First-principles data

Ga4Sm9(0 0 1) surface [#87], Ga4Sm9-terminated, with Ga4Sm9 beneath by DFT-r2SCAN => average surface stress (fxx + fyy)/2 (positive in tension) 1.2 N/m
KSb2Se4(0 0 1) surface [#2], Sb-terminated, with Se beneath by r2SCAN+rVV10 => average surface stress (fxx + fyy)/2 (positive in tension) 0.4 N/m
Mg4Ni [I4/m], (310) surface, ending in Mg over Mg by DFT-r2SCAN => average surface stress (fxx + fyy)/2 (positive in tension) 1.1 N/m
BiAg3Se4(4 2 -1) surface [#12], Se-terminated, with Ag3BiSe2 beneath by DFT-r2SCAN => average surface stress (fxx + fyy)/2 (positive in tension) 0.4 N/m
AlYC(0 0 1) surface [#63], AlYC-terminated, with AlYC beneath by r2SCAN+rVV10 => average surface stress (fxx + fyy)/2 (positive in tension) 1.1 N/m
TiSi(1 1 1) surface [#63], Si-terminated, with Ti beneath by DFT-r2SCAN => average surface stress (fxx + fyy)/2 (positive in tension) 2.0 N/m
ErRhSn [P-62m], (10-10) surface, ending in half a plane of ErRhSn over Sn by DFT-r2SCAN => average surface stress (fxx + fyy)/2 (positive in tension) 1.0 N/m
freboldite (CoSe), (10-10) surface plane, Se-terminated, with 2 Co beneath by DFT-r2SCAN => average surface stress (fxx + fyy)/2 (positive in tension) 2.2 N/m
Tb3Si2S8I [C2/c], (001) surface, ending in Si over S by DFT-r2SCAN (remark: 4f levels left out) => average surface stress (fxx + fyy)/2 (positive in tension) 0.6 N/m
Ga4Ca(1 1 2) surface [#139], Ga-terminated, with CaGa2 beneath by DFT-r2SCAN => average surface stress (fxx + fyy)/2 (positive in tension) 2.6 N/m
O3-TiNaS2(0001) surface, terminated by half a plane of Na, with S beneath by DFT-r2SCAN => average surface stress (fxx + fyy)/2 (positive in tension) 0.1 N/m
H-phase Ti2CS(10-10) surface, terminated by S (out of Ti2S), with 2 Ti (out of Ti2S) and 2 C beneath by DFT-r2SCAN => average surface stress (fxx + fyy)/2 (positive in tension) 0.7 N/m
Ga2Rh2La(1 0 0) surface [#129], Ga2Rh2La-terminated, with Ga2Rh2La beneath by DFT-r2SCAN => average surface stress (fxx + fyy)/2 (positive in tension) 1.4 N/m
La4GeSe3(1 0 0) surface [#139], La4GeSe3-terminated, with La4GeSe3 beneath by r2SCAN+rVV10 => average surface stress (fxx + fyy)/2 (positive in tension) 1.0 N/m
Co4ScBaP4(0 0 1) surface [#123], terminated by half a plane of Ba, with P beneath by DFT-r2SCAN => average surface stress (fxx + fyy)/2 (positive in tension) 1.5 N/m
InCu2Sm(1 1 0) surface [#225], InCu2Sm-terminated, with InCu2Sm beneath by DFT-r2SCAN => average surface stress (fxx + fyy)/2 (positive in tension) 1.9 N/m
ferrite (Fe), (1 0 0) surface plane, Fe-terminated, with Fe beneath by DFT-r2SCAN => average surface stress (fxx + fyy)/2 (positive in tension) 2.2 N/m
V6O13(0 1 3) surface [#69], terminated by half a plane of O, with O and O beneath by DFT-r2SCAN => average surface stress (fxx + fyy)/2 (positive in tension) 0.4 N/m
brannerite-type V2CuO6(1 1 1) surface [#12], O-terminated, with 2 O beneath by DFT-r2SCAN => average surface stress (fxx + fyy)/2 (positive in tension) 1.6 N/m
Ni2SrSb2(1 0 1) surface [#139], Sb-terminated, with Ni beneath by DFT-r2SCAN => average surface stress (fxx + fyy)/2 (positive in tension) 1.6 N/m
FeWP8(0001) surface [#163], terminated by half a plane of Fe, with P beneath by DFT-r2SCAN => average surface stress (fxx + fyy)/2 (positive in tension) 1.1 N/m
CrAg2O2(01-11) surface [#164], O-terminated, with Ag beneath by DFT-r2SCAN => average surface stress (fxx + fyy)/2 (positive in tension) 0.4 N/m
SrMg9Ga3 [C2/m], (010) surface, ending in half a plane of SrMgGa over 2 Mg by DFT-r2SCAN => average surface stress (fxx + fyy)/2 (positive in tension) 0.9 N/m
CsCl-type LaCd [Pm-3m], (111) surface, ending in half a plane of Cd over La by DFT-r2SCAN => average surface stress (fxx + fyy)/2 (positive in tension) 0.9 N/m